First-principles data

Calculations on the bound F–vacancy pair, with the vacancy on the Hf site, in hafnium diboride (HfB$_2$) [No. 191] (6 B and 2 Hf around the F atom, energy to form the vacancy counted, F$_2$ gas as the F source, removed Hf placed in a pure Hf reservoir) with RPBE on rescaled r2SCAN geometries (remark: not checked against measurements) yield a solution energy (without zero-point energy) of 4.84 eV and a solution energy (with zero-point energy from r2SCAN) of 4.87 eV.
Calculations on interstitial Nb (Nb$_\text{i}$) in Ta$_4$N$_5$ [No. 87] with DFT-r2SCAN (remark: not checked against measurements) yield a solution energy (against bulk Nb) of 0.57 eV.
With PBEsol on r2SCAN geometries, we obtain for Ti-site Mg (Mg$_\text{Ti}$) in titanium diboride (TiB$_2$) [No. 191] (rich limits from the elemental reference phases or the onset of spontaneous vacancy formation, neglecting secondary compound phases) (remark: not checked against measurements; may not be converged with the cell's size) a solution energy (Ti-rich, Mg from bulk Mg) of 3.36 eV and a solution energy (B-rich, Mg from bulk Mg) of -0.03 eV.
With DFT-r2SCAN, we obtain for an Pt atom inserted into amorphous HfO$_2$ (charge state q = +1, electron chemical potential at midgap, average over the cells' most stable sites) (remark: not checked against measurements; a learned potential made the glass; the glass settled further in some cells) a solution energy (against bulk Pt) of 2.83 eV and a solution energy (against a free Pt atom) of -2.83 eV.
With PBEsol on r2SCAN geometries, we obtain for Si-site Rh (Rh$_\text{Si}$) in molybdenum disilicide (MoSi$_2$) [No. 139] (remark: not checked against measurements; may not be converged with the cell's size) a solution energy (against bulk Rh and bulk Si) of 2.69 eV.
With RPBE on r2SCAN geometries, we obtain for B-site Bi (Bi$_\text{B}$) in tantalum diboride (TaB$_2$) [No. 191] (remark: not checked against measurements) a solution energy (against bulk Bi and bulk B) of 12.80 eV.
Calculations on Ni-site Mg (Mg$_\text{Ni}$) in trinickel silicide (Ni$_3$Si) [No. 221] with DFT-r2SCAN (remark: not checked against measurements) yield a solution energy (against bulk Mg and bulk Ni) of 0.88 eV.
Calculations on an interstitial Rh atom in hydrogenated amorphous carbon (a-C:H) containing 36 at.% H (charge state q = -1, electron chemical potential at midgap, average over the cells' most stable sites) with PBEsol on r2SCAN geometries (remark: not checked against measurements; the glass is a bond-switching model; the glass settled further in some cells) yield a solution energy (against bulk Rh) of 2.25 eV and a solution energy (against a free Rh atom) of -4.42 eV.
With PBEsol on r2SCAN geometries, we obtain for an interstitial Ir atom in organosilicate glass (SiCOH) with a single methyl group per Si (charge state q = +2, electron chemical potential at midgap, average over the cells' most stable sites) (remark: not checked against measurements; the glass is a bond-switching model) a solution energy (against bulk Ir) of 8.30 eV and a solution energy (against a free Ir atom) of -0.07 eV.
Calculations on interstitial Br (Br$_\text{i}$) in dititanium nitride (Ti$_2$N) [No. 136] (lowest-energy site, Br referenced to HBr with H$_2$ as by-product) with r2SCAN+rVV10 on rescaled r2SCAN geometries (remark: not checked against measurements) yield a solution energy (without zero-point energy) of 4.18 eV and a solution energy (with zero-point energy from r2SCAN) of 4.20 eV.
Calculations on S trapped at a vacancy of Ni in Ni2Al3 [P-3m1] (S next to 7 Al, including the vacancy's formation, S taken from H2S with release of H2, removed Ni referred to the pure element) with PBEsol on rescaled r2SCAN geometries (remark: not checked against measurements) yield a solution energy (without zero-point energy) of 2.06 eV and a solution energy (with zero-point energy from r2SCAN) of 1.97 eV.
Calculations on Ru-site Rh (Rh$_\text{Ru}$) in ruthenium monosilicide (RuSi) [No. 221] (rich limits from the elemental reference phases or the onset of spontaneous vacancy formation, neglecting secondary compound phases) with DFT-r2SCAN (remark: not checked against measurements) yield a solution energy (Ru-rich, Rh from bulk Rh) of -0.73 eV and a solution energy (Si-rich, Rh from bulk Rh) of -1.00 eV.
With PBEsol on r2SCAN geometries, we obtain for C-site Sn (Sn$_\text{C}$) in tantalum carbide (TaC) [No. 225] (remark: not checked against measurements) a solution energy (against bulk Sn and diamond) of 8.35 eV.
Calculations on O-site Pt (Pt$_\text{O}$) in iridium oxide (IrO$_2$) [No. 136] (rich limits from the elemental reference phases or the onset of spontaneous vacancy formation, neglecting secondary compound phases) with PBEsol on r2SCAN geometries (remark: not checked against measurements) yield a solution energy (Ir-rich, Pt from bulk Pt) of 5.54 eV and a solution energy (O-rich, Pt from bulk Pt) of 6.87 eV.
Calculations on an additional Mo atom in BPSG containing three B and two P atoms for every 14 Si atoms (charge 0 e, most stable site in each amorphous cell, cell-averaged) with HSE06 on r2SCAN geometries (remark: not checked against measurements; the glass is a bond-switching model) yield a solution energy (against a free Mo atom) of -2.00 eV.
Calculations on one He atom in amorphous LaAlO3 (at one cell's lowest site, centred 2.5 Å from the nearest atom of the undisturbed glass, closest contact He to O 2.53 Å) with r2SCAN+rVV10 (remark: not checked against measurements; a learned potential made the glass) yield a solution energy (from the free gas, negative if bound) of 0.21 eV and a zero-point correction to the solution energy of 0.06 eV.
With PBEsol on rescaled r2SCAN geometries, we obtain for interstitial C (C$_\text{i}$) in ruthenium dioxide (RuO$_2$) [No. 136] (lowest-energy site, C referenced to CH$_4$ with H$_2$ as by-product) (remark: not checked against measurements; run without spin, though r2SCAN would give the crystal moments) a solution energy (without zero-point energy) of 4.30 eV and a solution energy (with zero-point energy from r2SCAN) of 3.84 eV.
With optB86b-vdW on r2SCAN geometries, we obtain for Zr-site Cr (Cr$_\text{Zr}$) in zirconium carbide (ZrC) [No. 225] (remark: not checked against measurements) a solution energy (against bulk Cr and bulk Zr) of 3.57 eV.
With DFT-r2SCAN, we obtain for a single W atom inserted into an amorphous SiN:H network with 20 at.% H (charge 0 e, most stable site in each amorphous cell, cell-averaged) (remark: not checked against measurements; the glass is a bond-switching model) a solution energy (against bulk W) of 2.38 eV and a solution energy (against a free W atom) of -5.55 eV.
Calculations on Mo-site Be (Be$_\text{Mo}$) in trimolybdenum silicide (Mo$_3$Si) [No. 223] with PBEsol on r2SCAN geometries (remark: not checked against measurements) yield a solution energy (against bulk Be and bulk Mo) of 1.47 eV.
Calculations on one Kr atom in a-HfAl$_2$O$_5$ (deepest energy well in a single cell, centered 0.72 Å from the closest atom of the undisturbed matrix, with a closest contact of 2.63 Å between Kr and O) with r2SCAN+rVV10 (remark: not checked against measurements; a learned potential made the glass; bonds of the glass change; counted from a lower form of the glass) yield a solution energy (from the free gas, negative if bound) of 2.54 eV and a zero-point correction to the solution energy of 0.03 eV.
With PBEsol on rescaled r2SCAN geometries, we obtain for Br trapped at a vacancy of Si in Ni2Si [Pnma] (Br next to 10 Ni, including the vacancy's formation, Br taken from Br2 gas, removed Si referred to the pure element) (remark: not checked against measurements) a solution energy (without zero-point energy) of 4.20 eV and a solution energy (with zero-point energy from r2SCAN) of 4.22 eV.
With PBEsol on r2SCAN geometries, we obtain for Zn on Mo's site in MoP [P-6m2] (rich limits set by the pure elements or spontaneous vacancies, ignoring other compounds) (remark: not checked against measurements) a solution energy (Mo-rich, Zn from bulk Zn) of 2.93 eV and a solution energy (P-rich, Zn from bulk Zn) of 1.40 eV.
With PBEsol on r2SCAN geometries, we obtain for Al-site Ga (Ga$_\text{Al}$) in rhodium aluminide (RhAl) [No. 221] (remark: not checked against measurements) a solution energy (against bulk Ga and bulk Al) of 0.76 eV.